| compound | symmetry | system | theory | remark | result |
|---|---|---|---|---|---|
| In₈P₅As₃ | Pm | +0.8% uniaxial strain along [100] | GFN1-xTB (tight binding) | - | E_strain 0.447 meV/atom; axial stress under uniaxial loading (tensile positive) 0.714 GPa |
| BN | - | 2D sheet, +1.5% biaxial strain in its plane | MS2 | - | E_strain 12.97 meV/atom; avg. in-plane σ2D (tension > 0) 5.195 N/m |
| RuIrSi₄ | P4/mmm | +1% biaxial strain in the (110) plane | PET-OMat-S (machine-learned potential) | doubtful: it relaxed to a cell whose proportions differ from the given one's by over 8% | E_strain 1.612 meV/atom; half-trace of the in-plane stress tensor (compression negative) 1.762 GPa |
| MnFe | P4/mmm | +2.4% uniaxial strain along [001], other dimensions held | MACE-MPA-0 (machine-learned potential) | - | E_strain 5.160 meV/atom; axial stress under uniaxial loading (tensile positive) 6.382 GPa |
| wurtzite HgTe | - | -0.75% biaxial strain in the (11-20) plane | GGA-PBEsol | - | E_strain 0.686 meV/atom; half-trace of the in-plane stress tensor (compression negative) -0.420 GPa |
| cubic perovskite NaTaO₃ | - | +3% biaxial strain in the (001) plane | SevenNet-0 (machine-learned potential) | - | E_strain 30.91 meV/atom; half-trace of the in-plane stress tensor (compression negative) 12.40 GPa |
| Ba₂ZrSnO₆ | P4/mmm | +3.6% biaxial strain in the (110) plane, other dimensions held | GGA-PBEsol | - | E_strain 38.28 meV/atom; half-trace of the in-plane stress tensor (compression negative) 11.15 GPa |
| InGaO3 | R-3 | -0.8% uniaxial strain along [1-100] | PET-OMat-S (machine-learned potential) | - | E_strain 0.504 meV/atom; axial stress under uniaxial loading (tensile positive) -1.694 GPa |
| Sr₂TiSnO₆ | I4/m | +1% biaxial strain in the (001) plane, other dimensions held | GGA-PBEsol | - | E_strain 2.511 meV/atom; half-trace of the in-plane stress tensor (compression negative) 3.534 GPa |
| BaSrZrTiO₆ | Pmm2 | +1.5% uniaxial strain along [001], other dimensions held | rigid-ion Morse (force field) | doubtful | E_strain 2.853 meV/atom; axial stress under uniaxial loading (tensile positive) 4.368 GPa |
| MgSiNSb | P3m1 | +2% uniaxial strain along [0001], other dimensions held | GGA-PBEsol | - | E_strain 2.484 meV/atom; axial stress under uniaxial loading (tensile positive) 1.931 GPa |
| ilmenite CdTiO3 | R-3 | -1% biaxial strain in the (0001) plane | DFT-LDA | - | E_strain 2.588 meV/atom; half-trace of the in-plane stress tensor (compression negative) -3.647 GPa |
| InGaPAs | Pm | +2.4% biaxial strain in the (100) plane, other dimensions held | GGA-PBEsol | - | E_strain 11.65 meV/atom; half-trace of the in-plane stress tensor (compression negative) 3.282 GPa |
| face-centered cubic Pd | - | -2% biaxial strain in the (110) plane | PET-OMAD-S (machine-learned potential) | - | E_strain 8.476 meV/atom; half-trace of the in-plane stress tensor (compression negative) -4.642 GPa |
| GaAl₅As₆ | Pmm2 | -3% biaxial strain in the (001) plane | GFN1-xTB (tight binding) | - | E_strain 10.95 meV/atom; half-trace of the in-plane stress tensor (compression negative) -2.787 GPa |
| Rb2AgInBr6 | Fm-3m | +2.4% biaxial strain in the (001) plane | PET-OMat-S (machine-learned potential) | - | E_strain 3.421 meV/atom; half-trace of the in-plane stress tensor (compression negative) 0.576 GPa |
| TaNbSe₂S₂I₄ | - | 2D sheet, +1.5% uniaxial strain in its plane, at right angles to a shortest lattice vector | GGA-PBEsol | - | E_strain 1.005 meV/atom; uniaxial stress as force per unit width (positive for tension) 0.597 N/m |
| Ge₅Si₃ | Cm | +3% biaxial strain in the (001) plane, other dimensions held | Tersoff (force field) | - | E_strain 23.08 meV/atom; half-trace of the in-plane stress tensor (compression negative) 5.344 GPa |
| MoTe₂ | - | 2D sheet, +3% biaxial strain in its plane | GGA-PBE | - | E_strain 19.66 meV/atom; avg. in-plane σ2D (tension > 0) 2.722 N/m |
| orthorhombic Bi₂SiO₅ | Cmc2₁ | +3.6% shear strain between [001] and [100] | PET-OMat-S (machine-learned potential) | - | E_strain 2.411 meV/atom; shear stress τ 1.480 GPa |
| Sn₂SeTe | R3̄m | +3% uniaxial strain along [1-100] | PET-OMat-S (machine-learned potential) | - | E_strain 2.918 meV/atom; axial stress under uniaxial loading (tensile positive) 1.060 GPa |
| AgCuIn₂Se₂S₂ | P4̄ | +0.8% biaxial strain in the (100) plane | PET-MAD-S 1.6 (machine-learned potential) | - | E_strain 0.540 meV/atom; half-trace of the in-plane stress tensor (compression negative) 0.400 GPa |
| SnSi₅Ge₆ | Cm | +1% uniaxial strain along [010] | MACE-MPA-0 (machine-learned potential) | - | E_strain 0.646 meV/atom; axial stress under uniaxial loading (tensile positive) 0.911 GPa |
| Pt₃PdSi₄ | Pm | -2.4% biaxial strain in the (001) plane | PET-OMat-S (machine-learned potential) | - | E_strain 14.69 meV/atom; half-trace of the in-plane stress tensor (compression negative) -6.344 GPa |
| GeSiCSn | Pmn2₁ | +2% uniaxial strain along [001], other dimensions held | DFT-LDA | - | E_strain 3.860 meV/atom; axial stress under uniaxial loading (tensile positive) 3.502 GPa |
| CoNiSi₄ | C2/m | +1% biaxial strain in the (001) plane | GFN1-xTB (tight binding) | - | E_strain 0.967 meV/atom; half-trace of the in-plane stress tensor (compression negative) 1.062 GPa |
| CuGaSeTe | I2₁2₁2₁ | +3% biaxial strain in the (001) plane, other dimensions held | PET-MAD-S 1.6 (machine-learned potential) | - | E_strain 15.93 meV/atom; half-trace of the in-plane stress tensor (compression negative) 3.264 GPa |
| Ga₂NP | P3m1 | -4.5% biaxial strain in the (0001) plane | PET-OMat-S (machine-learned potential) | - | E_strain 43.51 meV/atom; half-trace of the in-plane stress tensor (compression negative) -10.01 GPa |
| SnGeO4 | P-421m | +2.25% shear strain between [100] and [001] | PET-OMat-S (machine-learned potential) | - | E_strain 1.733 meV/atom; shear stress τ 2.205 GPa |
| Bi₂O₂Se | I4/mmm | -2.4% uniaxial strain along [001], other dimensions held | GGA-PBEsol | - | E_strain 4.744 meV/atom; axial stress under uniaxial loading (tensile positive) -3.287 GPa |
| Li₂BiNbO₆ | Amm2 | +3% uniaxial strain along [010], other dimensions held | GGA-PBEsol | - | E_strain 3.681 meV/atom; axial stress under uniaxial loading (tensile positive) 2.383 GPa |
| high quartz (SiO₂) | - | +1.5% uniaxial strain along [1-100] | BKS (force field) | - | E_strain 1.306 meV/atom; axial stress under uniaxial loading (tensile positive) 2.053 GPa |